Calculated properties

## reaction SiCH₃* → CH₃* + Si* on Ni-terminated δ-Ni₂Si(100) (axes b < a < c) precovered with 2.9 PF₃ per nm², in-plane cell area 1.05 nm²
harmonic transition-state theory on rev-vdW-DF2 results
remark: this method missed its lab check on clean surfaces' barriers
log10 of the rate constant of the forward reaction in s⁻¹ at 200 °C: 0.8
log10 of the rate constant of the forward reaction in s⁻¹ at 300 °C: 3.0
log10 of the rate constant of the forward reaction in s⁻¹ at 400 °C: 4.5
log10(k$_{rev}$/s⁻¹) at 300 °C, per site at unit coverages: 6.3

## gaseous BCl2(NEt2), name: dichloro(diethylamino)borane
G0W0@ωB97X-D3(BJ)//ωB97X-D3(BJ) results
ionization energy of occupied level 13, counted from the highest, degenerate levels grouped: 16.1 eV
ionization energy of occupied level 14, counted from the highest, degenerate levels grouped: 16.7 eV
ionization energy of occupied level 15, counted from the highest, degenerate levels grouped: 17.6 eV

## NbAl$_{3}$ (space group I4/mmm, No. 139), vacancy-O pair (Va$_\text{Al}$–O$_\text{i}$), vacancy on the 4d Al site, D022 structure
PBEsol + defect scattering theory results
remark: not checked against measurements; only the initial slope, as a whole at.% may add far less
Tr(Δρ$_{0}$)/(3c) (c → 0): 173 μΩ cm per at.%

## AlSc (space group Pm$\bar{3}$m, No. 221), freestanding nanowire (growth direction [111], diameter 0.58 nm), 8 atoms per repeat, as Al4Sc4
DFT (r2SCAN) results
remark: this method missed its lab check on elements' work functions; partly reconstructed from the ideal cut; magnetic here, unlike the bulk, perhaps spuriously
electron work function: 3.04 eV

## amorphous SiO$_{2}$ film on a monolayer of MoS$_{2}$, Si atom (bonded to 4 O at 1.55 to 1.66 Å; 1.6 Å from the defect's centre; 2.4 Å into the amorphous SiO2 from the interface) at an O dangling bond (backed by one Si) (charge -1; 1.5 Å into the amorphous SiO2 from the interface) in a stack
PBEsol ΔSCF on HSE06+D3(BJ) geometries results
remark: atoms' shifts narrowly missed their lab check; one small model of the interface; the frozen core made Si's shifts 12% too large in test molecules
Si 2p BE shift (reference: mean peak position inside the amorphous SiO$_{2}$, defect absent): -2.11 eV
initial-state Si 2p CLS vs. the mean line of the defect-free a-SiO$_{2}$ interior: -1.86 eV
final-state relaxation component of the silicon 2p photoemission shift from the average line inside the amorphous SiO$_{2}$ before the defect is introduced: -0.25 eV

## adsorbate-free monoclinic ZrO$_{2}$($\bar{1}$11) surface, ordered monolayer of the carboxylic acid C12H24O3 (R-COOH → RCOO* + H*, R = 11-hydroxyundecyl, H* on a surface anion), 4.51 molecules per nm², 2 per cell
BEEF-vdW on rev-vdW-DF2 geometries results
remark: this kind of calculation missed its lab check; such changes were mostly too negative
work function shift relative to the uncoated surface, from the vacuum potential step in the absence of band bending: -1.15 eV

## Si on Hf's site near the interface of HfO2 on Si(001), 2.4 Å into the amorphous HfO2 from interface 2, the lower (001) face of Si against HfO2, at a site bonded to 7 O
DFT (r2SCAN) results
remark: one site in one model; shallow levels aren't counted
q for all E$_{F}$ within the Si band gap: 0.00 e

## m-HfO$_{2}$, As at the O position (AsO), threefold O site, charge +1, As relaxed off the site, like an interstitial beside a vacancy
DFT (r2SCAN) results
minimum principal value of the onsite force-constant tensor Φ$_{ii}$ of the arsenic atom: 9.3 eV/Å²
As self-force constant in the principal direction of intermediate stiffness: 12.6 eV/Å²
As self-force constant along the stiffest principal axis: 25.7 eV/Å²

## 2-atom Sn cluster on CH$_{3}$-terminated Si(111), with one CH$_{3}$ per top-layer Si atom, lowest form found, unreacted with the surface
r²SCAN+rVV10 results
remark: this method missed its lab check
cluster binding energy per atom vs. separated adatoms on the surface (positive = bound): 1.02 eV
E_(N−1) + E$_{1}$ − E$_{N}$ (adsorbed clusters and isolated adatom): 2.03 eV
average binding energy per atom of the supported cluster, free-atom reference (positive = bound): 1.44 eV

## gas-phase dissociative ionization e⁻ + GaCl3(SMe2) → GaCl2(SMe2)⁺ + Cl + 2 e⁻
CCSD(T)//ωB97X-D3(BJ) results
remark: not checked against measurements
thermodynamic energy threshold E$_{thr}$ at 0 K: 10.89 eV

## TiSi$_{2}$ (space group Fddd, No. 70), randomly distributed Pd_Ti substitutional defects, 11.9 per 100 lattice sites, or 36% of the Ti sites
DFT (PBEsol) results
closest Pd···Pd contact: 2.85 angstrom
shortest Pd–Ti distance: 2.94 angstrom
shortest Pd–Si distance: 2.37 angstrom
closest Ti···Ti contact: 3.11 angstrom
shortest Ti–Si distance: 2.47 angstrom
closest Si···Si contact: 2.38 angstrom

## initially bare α-quartz SiO2(0001), closed by siloxane bridges, then modified (added HF: 7.0 per nm²), recoil ejection of H2O from the surface, kick along the outward normal to the group H2O as a whole, which has no covalent bonds to the surface and whose O lies 0.60 Å below the highest atom, 1.44 nm² cell at 0 K
RPBE on r²SCAN geometries results
remark: not checked against measurements
unrelaxed removal energy of neutral H$_{2}$O (all atoms fixed): 0.50 eV

## interstitial O in a non-crystalline In-Ga-Zn mixed oxide (In:Ga:Zn = 2:1:1 by moles of metal), at a site where it rests at charge 0 as a peroxide ion, with O bonded to In at 2.12 Å, In at 2.22 Å, and O bonded to Zn at 2.01 Å, In at 2.16 Å, Fermi level at the conduction band minimum, against ½O2
hybrid DFT (HSE06) results
remark: a learned potential made the glass; not checked against measurements, and a related check on crystals missed; one site in one model
defect formation energy, q = -2: -0.12 eV

## hexagonal La2O3 (space group P-3m1), Zr on La's site next to interstitial H, charge 0, on the O site with 4 La at 2.37 to 2.45 Å, atom: O with 4 La at 2.31 to 2.58 Å and 3 O at 2.85 to 2.88 Å, part of the defect
r²SCAN ΔSCF results
remark: such values missed their lab check
O 1s XPS chemical shift vs. the mean of all oxygen sites in the defect-free crystal: -0.17 eV
initial-state term of ΔE$_{B}$(O 1s) (reference: mean over O sites in the perfect lattice): -0.30 eV
screening contribution to the O 1s binding-energy shift vs. the oxygen site average in the pristine crystal: 0.13 eV

## Langmuir–Hinshelwood step SiH$_{4}$* + I* → SiH$_{3}$* + HI* on I-precovered (6.5 I per nm²), Si-terminated TaSi$_{2}$(10$\bar{1}$2), 1.53 nm² cell
optB88-vdW//rev-vdW-DF2 results
remark: the same calculation in rev-vdW-DF2 missed its lab check on clean surfaces' barriers; the barrier may be far too high, as the path may not begin at the reactant's lowest pose; the surface itself rearranges; the search may have missed a lower arrangement of the layer; it binds differently on the clean surface
ΔΔE_TS (covered − clean, each vs. gas phase): 1.91 eV

## In-Zn-O in the amorphous phase (In:Zn at. ratio 5:1), In atom (bonded to 5 O; 2.93 Å from the defect) at an O vacancy holding one H (charge +1; as H on metal; the missing O was bonded to 4 In; nearest metals In at 2.0 Å, In at 2.4 Å, In at 2.4 Å, In at 2.9 Å and In at 3.4 Å)
HSE06 on r²SCAN geometries results
remark: such values missed their lab check, which had only other elements; a learned potential made the glass
¹¹⁵In nuclear quadrupole coupling constant (C_Q): -347 MHz